Compound & Space group & Case & Functional & Result \\
\hline
F5 N2 Sb1 & Immm & - & r²SCAN+rVV10 & energy above the ground-state hull 21 meV per atom; E$_{coh}$ per atom 3.92 eV/atom; mass per unit volume 3.12 g cm⁻³; DFT+SOC formation energy -1.813 eV/atom \\
As2 Ca1 Mg2 & P$\bar{3}$m1 & T = 300 K & DFT (r2SCAN) & lattice contribution to the thermal conductivity parallel to a 7.3 W m-1 K-1; lattice contribution to the b-axis thermal conductivity 7.3 W m-1 K-1; κ$_{ph}$ ∥ c 6.0 W m-1 K-1 \\
Al2 Ga2 Ge1 O8 & C2/m & - & DFT (r2SCAN) & wavenumber ν̃ of the most intense IR line 425 cm-1; integrated intensity of the strongest infrared absorption band 1967 km/mol; total intensity of the IR-active modes 9362 km/mol; highest infrared-active longitudinal optical mode frequency 851 cm-1 \\
Cl4 Nb1 & C2/m & - & r²SCAN and r²SCAN+rVV10 & highest infrared-active longitudinal optical mode frequency 444 cm-1 \\